r²SCAN, from the Fermi surface gives BaNi2Ge2 (Pnma) a mean plasma frequency of 2.38 eV. r²SCAN, from the Fermi surface gives Th3Al2C4 (P2/m) a mean plasma frequency of 2.60 eV. r²SCAN, from the Fermi surface predicts that Mg5Ga3 (I4/mcm) has a mean plasma frequency of 5.32 eV. r²SCAN, from the Fermi surface gives TaIr (I41/amd) a mean plasma frequency of 5.14 eV.